Simulation summary

r²SCAN predicts that half-Heusler LaPtBi has a shear modulus of 35 GPa and a modulus of elasticity in tension of 93 GPa.

r2SCAN+U gives Lu2CuFeO5 in P31m a shear modulus of 47 GPa and a modulus of elasticity in tension of 129 GPa.

r²SCAN gives MgMo2O7 in C2, No. 5 a shear modulus of 26 GPa and a modulus of elasticity in tension of 66 GPa.

r²SCAN predicts that Cu8Si in F-43m has a shear modulus of 59 GPa and a modulus of elasticity in tension of 157 GPa.

r²SCAN gives SmRu2B2 in Fddd a shear modulus of 60 GPa and a modulus of elasticity in tension of 163 GPa.

r2SCAN+rVV10 gives RhPtInSb in Pmma, No. 51 a shear modulus of 47.8 GPa and a modulus of elasticity in tension of 130 GPa.

r²SCAN gives Mn2Pt in Cmcm, No. 63 a shear modulus of 70 GPa and a modulus of elasticity in tension of 180 GPa.

r²SCAN gives Fe9Ga7 in Cmmm, No. 65 a shear modulus of 58 GPa and a modulus of elasticity in tension of 153 GPa.

r2SCAN+rVV10 gives Li2Y2Ge2Mo9O24 in P3m1, No. 156 a shear modulus of 64 GPa and a modulus of elasticity in tension of 168 GPa.

r²SCAN gives FeIr4Al3 in P4/mmm, No. 123 a shear modulus of 126 GPa and a modulus of elasticity in tension of 325 GPa.

r²SCAN predicts that Co13Pt3 in Imm2, No. 44 has a shear modulus of 83 GPa and a modulus of elasticity in tension of 222 GPa.

r²SCAN predicts that Hf4GaSb3 in R3 has a shear modulus of 49 GPa and a modulus of elasticity in tension of 129 GPa.

r2SCAN+U gives Cu3ZnFe8O16 in P1 a shear modulus of 66 GPa and a modulus of elasticity in tension of 176 GPa.

GGA-PBEsol predicts that TiTaCo6 in Fm-3m, No. 225 has a shear modulus of 138 GPa and a modulus of elasticity in tension of 352 GPa.

r²SCAN gives TiCoPd2 in P4/mmm, No. 123 a shear modulus of 96 GPa and a modulus of elasticity in tension of 246 GPa.

r2SCAN+U gives Li2SnV2O6 in Pnma, No. 62 a shear modulus of 77 GPa and a modulus of elasticity in tension of 191 GPa.

r²SCAN predicts that Li2BeCl4 in I-42d, No. 122 has a shear modulus of 8 GPa and a modulus of elasticity in tension of 20 GPa.

r²SCAN predicts that TaRhCu in Cmcm, No. 63 has a shear modulus of 82 GPa and a modulus of elasticity in tension of 218 GPa.

r²SCAN gives NbC8 in P6/mmm, No. 191 a shear modulus of 139 GPa and a modulus of elasticity in tension of 343 GPa.

r2SCAN+U predicts that K2CoO3 in Cmcm, No. 63 has a shear modulus of 18 GPa and a modulus of elasticity in tension of 48 GPa.

r²SCAN predicts that NaFeO2 in P31c has a shear modulus of 22 GPa and a modulus of elasticity in tension of 55 GPa.

r²SCAN gives Li3Nb3Mo4B20 in Immm, No. 71 a shear modulus of 231 GPa and a modulus of elasticity in tension of 536 GPa.

r2SCAN+U predicts that CoFe3In3SnO12 in P63mc has a shear modulus of 72 GPa and a modulus of elasticity in tension of 191 GPa.

r²SCAN predicts that FePd2ZnP in P4/nmm has a shear modulus of 51 GPa and a modulus of elasticity in tension of 137 GPa.